Computed values

Compound & Symmetry & Theory & V/N [Å3/atom] \\
\hline
Zr6GeSb2 & P-62m & r²SCAN & 22 \\